We ran r²SCAN on Nb₄Ni₃Pt (Fmm2, orthorhombic) (remark: doubtful: the cell and its end members may not have kept one structure) and found that its NbPt–NbNi mixing energy (Pmma endmembers as reference) is 21.23 meV atom⁻¹.